missing O atom with 2 H atoms added, near the boundary of amorphous HfO2 on amorphous SiO2, 1.5 Å from interface 1 on the amorphous SiO2 side
functional: r²SCAN
remark: one site in one model; the passivant doesn't stay bonded at the defect; includes a wider rearrangement of the stack; an unsure charge correction; its depth differs with its charge; the same calculation in HSE06 missed its lab check
(+4/+2) charge transition level above the a-HfO2 VBM: 1.67 eV

O vacancy with added H near the amorphous HfO2/amorphous Al2O3 interface, 0.9 Å from interface 1 on the amorphous HfO2 side
functional: r²SCAN
remark: one site in one model; the passivant doesn't stay bonded at the defect; includes a wider rearrangement of the stack; the same calculation in HSE06 missed its lab check
(+3/+1) charge transition level above the a-HfO2 VBM: 2.35 eV

missing O atom near the interface of a HfO2 film on Ge(001), 0.2 Å into the amorphous HfO2 from interface 2, the lower (001) face of Ge against HfO2, at a site bonded to 2 Ge + 1 Hf
functional: HSE
remark: one site in one model; one charge is only metastable; includes a wider rearrangement of the stack; this method missed its lab check
(0/-2) charge transition level above the a-HfO2 VBM: 2.96 eV
Ec − E(0/-2), amorphous HfO2: 2.59 eV